First-principles data

Task: estimate the PBEsol on r2SCAN+rVV10 geometries result for a free-standing (112) film of 8 cation layers cut from tetragonal (P42/nmc) ZrO2 (indexed on a 3.6 × 3.6 × 5.2 Å cell, with 2 H2O taken up on each face per 37 Å² cell) (remark: the same calculation in r2SCAN+rVV10 missed its lab check; it may have no barrier to the lower form; only metastable).
Answer: specific surface energy (mean of both faces, relative to the crystal and free H2O at 0 K) 0.12 J/m2 and total-energy change on adsorption per H2O added to the pristine slab (negative if stabilizing) -1.697 eV